Calculated properties

monoclinic ordered CuAl$_{0.5}$Ga$_{0.5}$SeTe (C2) | DFT-LDA | electron band mass: 0.06 m_e
rocksalt gallium monoarsenide (Fm-3m) | PET-OMAD-S (machine-learned potential) | total energy per atom referenced to the zinc-blende (B3) structure: 263.6 meV per atom
tetragonal AlCu$_2$Ir (I4/mmm), at the lattice parameters of NiCu$_2$Al | r²SCAN | computed E$_g$: 0.00 eV
orthorhombic ordered Hg$_{0.5}$Cd$_{0.5}$Se$_{0.25}$Te$_{0.75}$ (Amm2) | HSE | computed E$_g$: 0.43 eV
tetragonal Ag$_3$LiPd$_2$Y$_6$ (I4mm) | HSE | volume per atom: 23.4 Å3/atom
tetragonal Al$_5$CuY (P4/mmm) | GGA-PBEsol | density of electronic states g(E) within roughly 0.2 eV on either side of the Fermi level: 0.321 states/eV per atom | Hill-averaged shear modulus G$_H$: 47.83 GPa | Young's modulus E in the Hill approximation: 120.9 GPa | elastic modulus C$_{11}$: 170.2 GPa | elastic modulus C$_{12}$: 24.73 GPa | elastic modulus C$_{13}$: 53.58 GPa
Na2MgZrTe4 (P2/m) | r²SCAN | E$_{form}$: -1.10 eV per atom
rhombohedral magnesium monoxide (R3m), at the lattice parameters of ZnO | HSE | computed direct gap E$_g$,dir: 5.249 eV; vs measured: unstrained MgO (Fm-3m): band gap = 7.8 eV (direct)
orthorhombic Ga$_3$Ni$_3$Co$_3$ZrHf$_2$ (Imm2) | PET-OMat-S (machine-learned potential) | E$_{form}$: -0.48 eV per atom
monoclinic AgGeSeS$_2$ (C2/m), under biaxial strain of -1.5% in the (001) plane | r²SCAN+D3(BJ) | computed E$_g$: 0.00 eV
tetragonal CuLa$_2$Ba (P4mm) | AM05 | volume per atom: 32.4 Å3/atom
tetragonal Ag$_2$SrP$_2$ (I4/mmm), at the lattice parameters of SrPd$_2$P$_2$ | SOGGA | density of electronic states g(E) within roughly 0.2 eV on either side of the Fermi level: 0.293 states/eV per atom
orthorhombic ordered Na$_{0.25}$K$_{0.75}$Br (Cmmm) | r²SCAN | hole eff. mass (directional harmonic avg.): 1.328 m_e | largest normal-mode wavenumber at the simulation cell's Brillouin-zone center: 156.4 1/cm
tetragonal Ni$_2$RhSc$_3$ (P4/mmm) | r²SCAN | phonon-limited basal-plane resistivity at room temperature: 10.77 micro-ohm cm | phonon resistivity ρ$_{ph}$ parallel to c at room temperature: 7.160 micro-ohm cm | λ$_e$-ph: 0.210 | electronic mean free path ℓ at room temperature: 11.67 nm
Sc5Co4Ni (P4/mmm) | GGA-PBEsol | bulk modulus B$_0$: 124 GPa
hexagonal RuAgNb (P6$_3$/mmc), at the lattice parameters of NbCuAg | HSE (remark: without LO-TO splitting) | highest-frequency Γ mode without LO–TO splitting: 285 1/cm
tetragonal V$_2$InLuO$_8$ (I-4) | PBEsol+U (remark: doubtful) | electron band mass: 1.95 m_e
orthorhombic CdSrBaF$_6$ (Imm2) | GGA-PBEsol | volume per atom: 16.0 Å3/atom
TaW2Ge6 (C222) | GGA-PBEsol | frequency of the lowest Γ-point optical mode (negative values denote imaginary frequencies): 103.3 1/cm | λ$_e$-ph: 0.450 | electronic mean free path ℓ at room temperature: 4.566 nm
hexagonal Zr$_2$N$_2$Te (P6$_3$/mmc), 15 GPa | AM05 | computed E$_g$: 0.00 eV
orthorhombic scandium monogermanide (Cmcm) | HSE (remark: without LO-TO splitting) | highest-frequency Γ mode without LO–TO splitting: 271 1/cm
trigonal Cu$_2$LaMgGe$_2$ (P-3m1) | GGA-PBEsol | density of electronic states g(E) within roughly 0.2 eV on either side of the Fermi level: 0.384 states/eV per atom | Hill-averaged shear modulus G$_H$: 54.98 GPa | Young's modulus E in the Hill approximation: 137.5 GPa | elastic modulus C$_{11}$: 191.7 GPa | elastic modulus C$_{12}$: 60.44 GPa | elastic modulus C$_{13}$: 50.25 GPa
cubic YLaMg$_4$ (F-43m) | HSE | density of electronic states g(E) within roughly 0.2 eV on either side of the Fermi level: 0.758 states/eV per atom
hexagonal hafnium monosulfide (P6$_3$/mmc), at the lattice parameters of TiS | HSEsol (remark: without LO-TO splitting) | highest-frequency Γ mode without LO–TO splitting: 475 1/cm
rhombohedral Al$_6$InN$_7$ (R3m), +0.5% [0001] uniaxial strain | HSE | computed E$_g$: 2.47 eV
tetragonal PbZnAg$_2$Te$_4$ (I-4) | r²SCAN | E$_{form}$: -0.23 eV per atom
anti-Ruddlesden–Popper Bi$_2$Ca$_4$O | r²SCAN+D3(BJ)-ATM | volume per atom: 26.0 Å3/atom
SnGe (F-43m), -0.75% biaxial strain in the (110) plane | HSE | computed E$_g$: 0.00 eV
YAlSbAsO8 (I-4m2), on the lattice of YScSbAsO8 | r²SCAN | mean NN distance: 1.861 Å | average distance from the Al site to its 4 nearest neighbors: 2.057 Å
NaLi4NBr2 (R-3m) | PBE0-1/3 | computed direct gap E$_g$,dir: 3.849 eV | Hill-averaged shear modulus G$_H$: 21.70 GPa | Young's modulus E in the Hill approximation: 53.93 GPa | elastic modulus C$_{11}$: 64.84 GPa | elastic modulus C$_{12}$: 25.37 GPa | elastic modulus C$_{13}$: 16.91 GPa
monoclinic ordered CaOBr$_{0.75}$Cl$_{0.25}$ (Cm) | r²SCAN+D3(BJ) | computed E$_g$: 3.42 eV
rhombohedral InZr$_2$C (R3m) | BEEF-vdW | volume per atom: 18.6 Å3/atom